Calculated properties

monoclinic CH5NO2 (space group Pc, #7), at p = 2 GPa; HSE06+D3(BJ); V/N: 7.9 Å³ per atom
monoclinic Cd4S3Te (space group Cm, #8), -0.5% uniaxial strain parallel to [100]; HSE; computed bandgap energy: 1.31 eV
trigonal MgHg2Zn3S6 (space group P3m1, #156); r²SCAN; electron effective mass: 0.16 m_e
ZrTa2Mo (space group P4/mmm); GGA-PBEsol; bulk modulus B0: 171 GPa